First-principles data

At the PBEsol level, a neutral Si vacancy (site 6 of 6) in Sn2Si3 (R3m) (30-atom cell) shows an average displacement of first-nearest-neighbor atoms away from the defect site of -0.459 Å and a largest atomic shift in the host crystal of 0.780 Å. According to HSEsol, hexagonal-diamond germanium has a computed minimum direct band gap of 0.323 eV. According to PBE+D3, the orthorhombic In2GaPAs2 (010) surface (Imm2) (6.2 Å film) (remark: doubtful: it includes the strain energy of another functional's geometry) has a specific surface energy of 0.77 J/m2. According to r2SCAN, a neutral Nb antisite on the Mo site in hexagonal NbVMo2S8 (niobium vanadium molybdenum sulfide) (P-6m2) (36-atom cell, from the pure elements) (remark: doubtful: it includes the strain energy of another functional's geometry) has a formation enthalpy of -0.71 eV. According to revPBE, cubic CuAg3Cl4 (copper silver chloride) (P-43m) has a V/N of 26.5 Å³/atom. According to PBE, hcp copper (P63/mmc) has a density of states within about 0.2 eV of the Fermi energy of 0.321 states/eV per atom. At the PBE+D3(BJ) level, a sheet of HfTe2 (P-3m1) (5 layers) shows a vacuum work function of 4.76 eV. According to PBEsol, the (100) surface plane of tetragonal AgCu2Cl3 (silver copper chloride) (I-4m2) (3.8 Å film) has an electron affinity χ of 3.72 eV. At the PBEsol level, the monoclinic PtPdGeSi (010) surface (P21/m) (3.6 Å film) shows a vacuum work function of 4.78 eV. At the PBE+D3(BJ) level, an As atom occupying a Se lattice site (site 2 of 2) in monoclinic Hf3S4Se2 (Cm) (1 in 6) shows an a-axis lattice constant of 13.34 Å, a length of lattice vector b of 3.601 Å, a c-axis lattice parameter of 8.627 Å, a mean dopant-site bond length (CN = 3) of 2.685 Å and a change in average atomic volume of -0.995 %. At the PBE level, a neutral N vacancy (next to 1 Ge and 3 Si) in rhombohedral ordered Sn0.5Ge0.5Si2N4 (R3m) (28-atom cell, from the pure elements) shows a formation enthalpy of 3.32 eV. At the SevenNet-l3i5 (machine-learned potential) level, a neutral Mg vacancy (site 1 of 3) in monoclinic MgSnO2 (magnesium tin oxide) (Pm) (24-atom cell, from the pure elements) (remark: doubtful: it includes the strain energy of another functional's geometry) shows a formation enthalpy of 3.98 eV. When bulk ZnTe (sphalerite, F-43m) is measured, the band gap is 2.2 eV. At the HSE06@PBE level, the zinc telluride (110) surface (12.7 Å film) shows a computed band gap Eg of 2.59 eV. At the rev-vdW-DF2 level, alpha-TiCl3 (R-3) shows a density of states within about 0.4 eV of the Fermi energy of 0.636 states/eV per atom, a spin polarization near the Fermi level of 88.69 % and a highest spin moment of any atom of 0.834 Bohr magnetons. According to LDA, the rhombohedral ordered Ga0.5Al0.5N (11-20) surface (R3m) (4.7 Å film) has an electron affinity χ of 4.29 eV. At the LDA level, cubic trilithium antimonide (Pm-3m) shows a density of states within about 0.4 eV of the Fermi energy of 0.415 states/eV per atom.